Simulation summary

compound & space group & case & method & remark & result \\
\hline
tantalum tetratelluride & P4/mcc, tetragonal & +1.6% uniaxial strain along [001] & DFT-LDA & - & strain energy per atom 1.876 meV per atom; σ$_{uniaxial}$ (tensile > 0) 1.552 GPa \\
Ba$_{2}$SiGeO$_{6}$ & P2$_{1}$, monoclinic & - & vdW-DF2 & - & V/N 17.7 Å³/atom \\
HfV3O8 & Immm & - & HSE06 hybrid DFT & - & V/N 10.4 Å³/atom \\
FeCo2Pt6Ni3 & C2/m & - & r2SCAN meta-GGA & - & net spin moment 1.06 μB per atom \\
Nb$_{8}$Pd & I4/mmm, tetragonal & - & SG4 & - & density of states within about 0.2 eV of the Fermi energy 0.873 states/eV per atom \\
monoclinic In$_2$RbKAs$_2$O & No. 8 & shear strain of +1.5% between the [010] and [100] directions & WC & - & strain energy per atom 0.353 meV per atom; shear component of the stress tensor 0.275 GPa \\
Ta2W & I4/mmm & - & HSE06 hybrid DFT & - & density of states within about 0.2 eV of the Fermi energy 0.715 states/eV per atom; mean carrier speed at the Fermi energy 6.658 10⁵ m/s \\
CaLa$_{2}$Ga$_{3}$ & P4/mmm, tetragonal & +2.4% uniaxial strain along [001] & r2SCAN meta-GGA & without LO-TO splitting & ω$_{max}$(Γ) 177 cm⁻¹ \\
HfVTi$_{2}$S$_{8}$ & P3m1, trigonal & - & PBEsol+SOC & - & largest local magnetic moment (spin contribution) 1.077 Bohr magnetons; maximum on-site orbital magnetic moment (absolute value) 0.011 Bohr magnetons \\
AgInSn & Ima2, orthorhombic & - & r2SCAN meta-GGA & - & density of states within about 0.2 eV of the Fermi energy 0.395 states/eV per atom \\
BaCuSn & P-6m2 & - & OFR2 & - & density of states within about 0.2 eV of the Fermi energy 0.811 states/eV per atom; mean carrier speed at the Fermi energy 3.704 10⁵ m/s \\
SnSi$_{4}$O$_{9}$ & C2, monoclinic & - & AK13 & - & mean clamped-ion dielectric constant 3.112; directionally averaged long-wavelength refractive index 1.764 \\
HfIr$_{2}$Pt & Cmmm, orthorhombic & - & rev-vdW-DF2 & - & density of states within about 0.4 eV of the Fermi energy 0.524 states/eV per atom \\
HgHfF$_{6}$ & R$\bar{3}$, rhombohedral & - & PET-MAD-S 1.6 (machine-learned potential) & doubtful: it relaxed to a cell whose proportions differ from the given one's by over 8% & bulk modulus B 11 GPa \\
ScAuS$_{2}$ & P3m1, trigonal & - & HSE06 hybrid DFT & - & V/N 20.7 Å³/atom \\
zircon (ZrSiO$_{4}$) & - & +1.5% biaxial strain in the (110) plane & HSE06 hybrid DFT & - & calculated E$_{g}$^dir 6.671 eV \\
CuRh2Al4 & Cmmm & - & GGA-PBEsol & - & V/N 14.4 Å³/atom \\
Ca2BN2Br & R-3m & - & GGA-PBEsol & - & calculated E$_{g}$^dir 3.379 eV \\
CaGa$_{2}$Se$_{2}$Te$_{2}$ & C2, monoclinic & - & DFT-LDA & - & effective mass of electrons 0.25 mₑ \\
ZnAg & I4$_{1}$/amd, tetragonal & - & WC & - & density of states within about 0.2 eV of the Fermi energy 0.177 states/eV per atom; mean carrier speed at the Fermi energy 12.91 10⁵ m/s \\
Ba$_{2}$SrIn$_{2}$As$_{2}$P$_{2}$ & Cm, monoclinic & - & GGA-PBEsol & - & bulk modulus B 42 GPa \\
LaZnCu$_{4}$ & F$\bar{4}$3m, cubic & - & GGA-PBEsol & - & formation energy from the elements -0.15 eV/atom \\
Sr$_{2}$CaZn$_{3}$ & P4/mmm, tetragonal & - & r2SCAN meta-GGA & - & ρλ along the c-axis 17.13 10⁻¹⁶ Ω m² \\
Ca$_{2}$BiSb$_{2}$ & Immm, orthorhombic & - & PET-MAD-S 1.6 (machine-learned potential) & - & lowest zone-center optical phonon frequency (negative if imaginary) 53.75 cm⁻¹ \\